DFT results

r2SCAN+rVV10 gives substitutional Bi on the Se site in Ge$_4$SeS$_3$ (space group P$\bar{1}$, triclinic) (an ordered alloy) a nearest-neighbor Bi-Ge distance (charge state 0) of 2.75 Å, a Bi displacement from the ideal lattice site, charge state 0 of 0.04 Å, a nearest-neighbor Bi-Ge distance (charge state -1) of 2.74 Å and a Bi displacement from the ideal lattice site, charge state -1 of 0.24 Å.